First-principles data

Calculations on Sr6AlFeO2 (Fm-3m) with r²SCAN (remark: doubtful: the cell and its end members may not have kept one structure) yield an alloy formation enthalpy from the Pm$\bar{3}$m parent compounds Sr$_3$AlO and Sr$_3$FeO of -8.166 meV atom⁻¹.